Calculated properties

Co$_8$Ge$_5$Si$_3$ [R3], neutral silicon-on-germanium antisite (site 3 of 3), 32-atom supercell by r²SCAN → mean outward shift of the defect site's first shell of neighbours -0.028 Å, largest shift of a host atom 0.042 Å
Rb2CdPb [Cmcm], neutral Pb vacancy, 32-atom cell by r²SCAN → mean outward shift of the defect site's first shell of neighbours -0.136 Å, largest shift of a host atom 0.210 Å
YSc$_3$In$_2$N$_6$ [C2], neutral missing nitrogen atom (site 3 of 3), 36-atom supercell by r²SCAN → mean outward shift of the defect site's first shell of neighbours 0.039 Å, largest shift of a host atom 0.148 Å
Si [Ia$\bar{3}$], neutral lattice vacancy, 32-atom supercell by PBEsol → mean outward shift of the defect site's first shell of neighbours -0.409 Å, largest shift of a host atom 1.127 Å
Au$_{13}$Ag$_3$ [Amm2], neutral missing silver atom (next to 2 Ag and 10 Au), 32-atom supercell by r²SCAN → mean outward shift of the defect site's first shell of neighbours -0.047 Å, largest shift of a host atom 0.076 Å
Ga$_7$AlAsSb$_7$ [R3m], neutral missing antimony atom (site 2 of 7), 48-atom supercell by PBEsol → mean outward shift of the defect site's first shell of neighbours -0.703 Å, largest shift of a host atom 1.742 Å
Mg$_3$CdSn$_2$O$_8$ [Imm2], neutral cadmium-on-magnesium antisite (6-fold site), 28-atom supercell by HSE06 → mean outward shift of the defect site's first shell of neighbours 0.140 Å, largest shift of a host atom 0.169 Å
Sc4Pt2PdAg [R-3m], neutral Pt-on-Pd antisite, 32-atom cell by r²SCAN → mean outward shift of the defect site's first shell of neighbours -0.013 Å, largest shift of a host atom 0.037 Å
PtSe [P4$_2$/m], neutral selenium-on-platinum antisite (site 1 of 3), 32-atom supercell by r²SCAN → mean outward shift of the defect site's first shell of neighbours 0.141 Å, largest shift of a host atom 0.143 Å
Ni$_7$Cu$_2$ [P$\bar{3}$1m], neutral missing copper atom, 27-atom supercell by r²SCAN → mean outward shift of the defect site's first shell of neighbours -0.029 Å, largest shift of a host atom 0.039 Å
Li$_8$TeSe$_3$O$_{16}$ [P2], neutral missing lithium atom (site 2 of 5), 28-atom supercell by HSE06 → mean outward shift of the defect site's first shell of neighbours 0.060 Å, largest shift of a host atom 0.165 Å
Zn$_3$Sn$_2$O$_7$ [Cmc2$_1$], neutral missing tin atom, 48-atom supercell by r²SCAN → mean outward shift of the defect site's first shell of neighbours 0.193 Å, largest shift of a host atom 0.522 Å
InGa3Sb4 [Pm], neutral Ga vacancy (site 2 of 3), 32-atom cell by r²SCAN → mean outward shift of the defect site's first shell of neighbours -0.245 Å, largest shift of a host atom 0.363 Å
In$_2$Ga$_2$SSe$_3$ [P3m1], neutral selenium-on-sulfur antisite, 32-atom supercell by r2SCAN+D3(BJ) → mean outward shift of the defect site's first shell of neighbours 0.028 Å, largest shift of a host atom 0.032 Å
In$_3$AlAs$_4$ [Amm2], neutral missing arsenic atom (next to 2 Al and 2 In), 32-atom supercell by r²SCAN → mean outward shift of the defect site's first shell of neighbours -0.076 Å, largest shift of a host atom 0.558 Å
Ag$_2$GaAlSe$_4$ [I$\bar{4}$], neutral missing aluminum atom, 32-atom supercell by r²SCAN → mean outward shift of the defect site's first shell of neighbours -0.092 Å, largest shift of a host atom 0.248 Å